Simulation summary

Th$_2$Al (space group I4/mcm), (112) surface / GGA-PBE / work function Φ 3.32 eV
CaNiF6 (space group R-3) / r²SCAN / ε$_{elec}$ from r2SCAN 2.71